Task: estimate the LDA result for polar orthorhombic (Pca21) Hf₀.₅Zr₀.₅O₂ with Zn on 3.12% of the cation sites and W on 3.12% of the cation sites (stress-free, one quasi-random Hf15Zr15ZnWO64 cell, single domain, axis 1 the long one and 3 along the polarization as counted from fluorite) (remark: not checked against measurements).
Answer: C44 86 GPa, C55 92 GPa and C66 123 GPa

Q: What does r2SCAN ΔSCF on r2SCAN+rVV10 geometries give for a surface Hf atom (bonded to 6 O, and to Si of the adsorbate; 1.1 Å below the adsorbate-free surface's top heavy atom) beside the adsorbed product of the step SiCl3* → SiCl2* + Cl* (earlier: Si2Cl6 dissociates at its bond to SiCl3; SiCl3 = trichlorosilyl) on bare, unpassivated (1̄11) surface of the monoclinic polymorph of HfO₂ (coverage 0.76 per nm²) (remark: its lab check passed, but had no case like this; its calibration, in a metal, may not carry over; the product may have lower forms; less sure for a transition metal in a compound)?
A: The binding energy E_b of the hafnium 4f7/2 level with respect to the vacuum level of the surface without adsorbates (calibrated to one measured line) is 21.56 eV.

Q: What does ωB97M-V/SMD//B3LYP-D4 give for the splitting of the Si–Br bond in Si(SiH₃)₃–Br (a cluster mimicking Si after halogen-based etching) by molecular water under aqueous conditions (1 further explicit water, in pure water, associative path) (remark: this method missed its lab check)?
A: The electronic energy ΔE of the prereaction complex referenced to the free reactants is -23.2 kJ mol⁻¹, the TS1 electronic energy relative to the free reactants (Si-O bond forms) is -23.3 kJ mol⁻¹, the electronic energy of the intermediate (IM, adduct) relative to the separated-reactant asymptote is -28.3 kJ mol⁻¹ and the electronic energy of the product complex relative to the isolated reactants is -8.0 kJ mol⁻¹.

Task: estimate the r2SCAN-D4/SMD//B3LYP-D4 result for water attack on the Si-O linkage in the Si(OSiH₃)₂F-OSiH₃ cluster (a model of SiO₂), assisted by acetic acid, in aqueous solution (3 further explicit waters, etchant at 1 mol/L, an alternative to the lowest path found, associative path) (remark: this method missed its lab check).
Answer: Gibbs free energy of activation ΔG‡ at 25 °C for the greatest climb from the reactants or any previously reached minimum 54.4 kJ mol⁻¹

Q: What does r2SCAN give for Be/Si co-doped zinc-blende AlN (16.7% Be and 16.7% Si, as fractions of cation sites) (stress-free, one quasi-random Al32Be8Si8N48 cell) (remark: not checked against measurements)?
A: The relative energy (wurtzite phase = 0) is 10.6 meV per formula unit.

Q: What does r2SCAN+rVV10 on rev-vdW-DF2 geometries give for an ordered monolayer of the carboxylic acid C7H5F9O2 (R-COOH → RCOO* + ½ H2, R = 1H,1H,2H,2H-perfluorohexyl) on bare Mo(110) (3.58 molecules per nm², 1 per cell) (remark: not checked against measurements; a carboxylate has bent over, and binds through its carbon too)?
A: The energy of reaction per attached molecule starting from the unfunctionalised substrate and the gas (negative if downhill) is -3.01 eV.

Q: What does PBEsol ΔSCF on r2SCAN+rVV10 geometries give for a surface Ga atom (bonded to 4 O, and to O of the adsorbate; 1.9 Å below the adsorbate-free surface's top heavy atom) beside the adsorbed product of the step OH* + EtOH → OEt* + H2O on OH-covered β-Ga₂O₃(010) (terminal hydroxyl density 5.8 nm⁻², bridging hydroxyl density 5.8 nm⁻²) (coverage 0.73 per nm²) (remark: its lab check passed, but had no case like this; the product may have lower forms)?
A: The Ga 2p3/2 BE shift from the substrate signal is 0.09 eV.

Task: estimate the rev-vdW-DF2 result for the transition state for inward diffusion of S at NiSi(010) with mixed Ni/Si termination (axes b < a < c, 1.7 S atoms/nm², between its most stable site on the surface and that up to 2.15 Å deep) (remark: the saddle leads to a state with a displaced host atom).
Answer: shortest S–Ni distance 2.15 Å

Q: What does r2SCAN+rVV10//rev-vdW-DF2 give for the reaction Rh(MeCp)(chd)* → Rh(MeCp)* + chd* on Rh(111) precovered with 5.7 NH per nm² (1.57 nm² cell, chd: 1,3-cyclohexadiene) (remark: the same calculation in rev-vdW-DF2 missed its lab check on clean surfaces' barriers; DFT didn't follow the whole path; the slab's lower magnetic state isn't used)?
A: The activation energy from the adsorbed reactant is 1.53 eV and the E_TS relative to the gas-phase reactant is 0.48 eV.

Q: What does r2SCAN+rVV10 give for a shorted capacitor of polar (Pca21) Hf0.5Zr0.5O2 (001) between W(110) electrodes (8 cation planes thick, ordered alloy, bcc W strained to fit the film, abrupt single-domain model, polarization counted from cubic fluorite, with Ru in place of the metal of the electrode's first plane at its top interface, at the bottom electrode) (remark: this method missed its lab check; an electrode reconstructed; includes any change in the interface's bonding)?
A: The switching-induced shift of the electron injection barrier (P away from minus toward the electrode) is -0.42 eV and the λ_eff is -0.031 Å.

Task: estimate the r2SCAN+rVV10//rev-vdW-DF2 result for the bond-breaking step that turns adsorbed HN(CH₃)₂ into adsorbed N(CH₃)₂ plus hydrogen adatom on Si/Ti-terminated Ti₅Si₃(0001) (remark: the same calculation in rev-vdW-DF2 missed its lab check; run without spin, with rev-vdW-DF2's change with spin added; the program warned about an electronic state).
Answer: activation energy from the adsorbed reactant 0.80 eV and E_TS relative to the gas-phase reactant -0.73 eV

Q: What does DD-PBE0 on HSE06 geometries give for the V_Mg–Ti_Mg pair in magnesium oxide (charge +1, spin 1/2, about Cs symmetry, nucleus: Ti with 6 O at 1.87 to 2.11 Å, part of the defect, 4.57 Å from the atom with the most spin) (remark: transition-metal guests' couplings missed their lab check; HSE06, which gave the structure, may spread the hole too far)?
A: The ⁴⁷Ti Fermi contact term a_iso is -0.01 MHz and the ⁴⁷Ti anisotropic hyperfine coupling b (A∥ = a + 2b) is -0.04 MHz.